Nb2W2SSe7 [P3m1], neutral W-on-Nb antisite (site 1 of 2), 48-atom cell by r2SCAN meta-GGA -> mean density of states in a window of roughly ±0.4 eV centred on EF 0.321 states/eV per atom
cubic PaN [Fm-3m], Y at the Pa position (YPa), 1 of 27 replaced by r2SCAN meta-GGA -> mean density of states in a window of roughly ±0.4 eV centred on EF 0.614 states/eV per atom
hexagonal WNbTe4 [P-6m2] by r2SCAN meta-GGA (remark: doubtful: the average over energy may be far from the value at the Fermi level itself, and can even change the other way) -> mean density of states in a window of roughly ±0.4 eV centred on EF 0.441 states/eV per atom
PbSiGe2 [P-4m2], Ga substituting for Si, 1 in 8 by DFT (PBEsol) (remark: doubtful) -> mean density of states in a window of roughly ±0.4 eV centred on EF 0.165 states/eV per atom
Sn2Ge2S4Te3Se, 2D sheet by PBE+D3(BJ) (remark: doubtful) -> mean density of states in a window of roughly ±0.4 eV centred on EF 0.239 states/eV per atom
fcc Pt by DFT (PBE) (remark: doubtful) -> mean density of states in a window of roughly ±0.4 eV centred on EF 1.480 states/eV per atom
hexagonal NbBaS3 [P6_3/mmc], Zr at the Nb position (ZrNb), 1 of 6 replaced by vdW-DF (remark: doubtful) -> mean density of states in a window of roughly ±0.4 eV centred on EF 0.219 states/eV per atom
MgCuAl2 [Cmcm], neutral Al interstitial, 32-atom cell by WC -> mean density of states in a window of roughly ±0.4 eV centred on EF 0.260 states/eV per atom
α-Ti [P6_3/mmc], neutral O interstitial (O_{i}), 36-atom host supercell by r2SCAN meta-GGA -> mean density of states in a window of roughly ±0.4 eV centred on EF 1.084 states/eV per atom
cubic Ge7C [P-43m], neutral Ge monovacancy (VGe) (next to 4 Ge), 32-atom host supercell by GFN1-xTB (tight binding) -> mean density of states in a window of roughly ±0.4 eV centred on EF 0.303 states/eV per atom
NbVN2 [P-6], neutral Nb-on-V antisite (site 2 of 3), 36-atom cell by r²SCAN+D3(BJ)-ATM -> mean density of states in a window of roughly ±0.4 eV centred on EF 0.138 states/eV per atom
trigonal ordered W0.75Mo0.25B2 [P3m1], O at the B position (OB) (site 6 of 8), with 12.5% oxygen by RPBE -> mean density of states in a window of roughly ±0.4 eV centred on EF 0.326 states/eV per atom